Crystal & Space group & Case & Functional & Remark & Result \\
\hline
Br1 H3 Sr2 & P-3m1, no. 164 & lattice fixed to that of Ba2H3Br & HSE06 hybrid DFT & - & lowest q = 0 optical phonon frequency ν_opt (minus sign if imaginary) 38.96 cm-1 \\
ZrVPb & I4/mmm & - & r2SCAN meta-GGA & - & lowest q = 0 optical phonon frequency ν_opt (minus sign if imaginary) 57.41 cm-1 \\
Al3 Co2 Ni1 & C2/m, no. 12 & -4.5% biaxial strain parallel to (001), zero out-of-plane strain & r2SCAN meta-GGA & - & lowest q = 0 optical phonon frequency ν_opt (minus sign if imaginary) 204.3 cm-1 \\
GaSBr & C2/m & - & HSE06+D3 & - & lowest q = 0 optical phonon frequency ν_opt (minus sign if imaginary) 40.56 cm-1 \\
Br1 P1 Zn2 & I-42d, no. 122 & - & r2SCAN meta-GGA & - & lowest q = 0 optical phonon frequency ν_opt (minus sign if imaginary) 43.17 cm-1; average high-frequency dielectric constant 5.821; n∞ (orientational average) 2.413 \\
Cs3 Fr1 I4 & Cmmm, no. 65 & - & r2SCAN meta-GGA & - & lowest q = 0 optical phonon frequency ν_opt (minus sign if imaginary) 17.97 cm-1; average high-frequency dielectric constant 2.639; n∞ (orientational average) 1.624 \\
Mn2 Pt1 W1 & P4/mmm, no. 123 & - & DFT (PBEsol) & doubtful & lowest q = 0 optical phonon frequency ν_opt (minus sign if imaginary) 111.7 cm-1 \\
Hf1 In1 Ru2 & P4/mmm, no. 123 & - & HSE06 hybrid DFT & - & lowest q = 0 optical phonon frequency ν_opt (minus sign if imaginary) 109.3 cm-1 \\